DFT results

compound  space group  system  method  electronic DOS in a window of about ±0.2 eV centered on the Fermi energy [states/eV per atom]
(101)-oriented Ti<sub>6</sub>C<sub>2</sub>N surface  P4<sub>2</sub>/mnm, No. 136  8.7 Å thin film  LDA  0.805